First-principles data

1. trigonal Te [P3_121], substitutional F: HSE E_ZPL (electron capture, initial charge 0) 0.33 eV, classical barrier for electron capture by multiphonon emission at a center of charge 0 0.01 eV
2. monoclinic Sr8PtSi2O14 [C2], vacant Pt site: r2SCAN with HSE06 band edges (remark: further charges may be stable) ZPL energy for hole capture by the -3 charge state 2.07 eV
3. rhombohedral Li7NbO6 (lithium niobium oxide) [R3], W-on-Nb substitution: r2SCAN with HSE06 band edges (remark: The perfect crystal gains by a distortion that a defect or a carrier set off in another calculation, so it is probably unstable at 0 K, and these numbers are for the undistorted form) ZPL energy for hole capture by the 0 charge state 4.04 eV, Franck–Condon relaxation energy on hole trapping by the 0 charge state 1.09 eV, avg. phonon energy (h⁺ capture at q = 0) 88 meV, vertical emission energy for radiative hole capture by the 0 state 2.95 eV, spectral width of the emission at T = 300 K (h⁺ capture, initial q = 0) 0.76 eV
4. zinc-blende GeSi [F-43m], S on Ge's site: HSE (remark: further charges may be stable) ZPL energy for hole capture by the 0 charge state 0.76 eV, Franck–Condon relaxation energy on hole trapping by the 0 charge state 0.07 eV, vertical emission energy for radiative hole capture by the 0 state 0.68 eV, spectral width of the emission at T = 300 K (h⁺ capture, initial q = 0) 0.15 eV
5. tetragonal YNbO4 [I41/a], interstitial Nb: r2SCAN with HSE06 band edges ZPL energy for hole capture by the +3 charge state 2.83 eV, Franck–Condon relaxation energy on hole trapping by the +3 charge state 1.44 eV, vertical emission energy for radiative hole capture by the +3 state 1.39 eV, spectral width of the emission at T = 300 K (h⁺ capture, initial q = +3) 0.79 eV
6. monoclinic ZnZrNb2O8 (zinc zirconium niobium oxide) [P2], vanadium-on-Zr substitution: r2SCAN with HSE06 band edges ZPL energy for hole capture by the 0 charge state 2.44 eV, Franck–Condon relaxation energy on hole trapping by the 0 charge state 0.80 eV, avg. phonon energy (h⁺ capture at q = 0) 78 meV, lower limit on the Huang–Rhys factor for hole capture by a center of charge 0 10.3, classical hole capture barrier from the configuration coordinate diagram (initial charge 0) 0.83 eV, vertical emission energy for radiative hole capture by the 0 state 1.63 eV
7. monoclinic La2GaN3 (lanthanum gallium nitride) [C2/c], N-on-Ga antisite: r2SCAN with HSE06 band edges (remark: further charges may be stable) ZPL energy for hole capture by the -1 charge state 1.34 eV
8. 3R-GaSe, vacant Se site, at (0, 0, 0.48), Wyckoff 3a: r2SCAN+rVV10 with HSE06 band edges (remark: further charges may be stable) ZPL energy for hole capture by the -1 charge state 1.06 eV, Franck–Condon relaxation energy on hole trapping by the -1 charge state 0.38 eV, avg. phonon energy (h⁺ capture at q = -1) 18 meV, lower limit on the Huang–Rhys factor for hole capture by a center of charge -1 21.9, classical hole capture barrier from the configuration coordinate diagram (initial charge -1) 0.30 eV, vertical emission energy for radiative hole capture by the -1 state 0.68 eV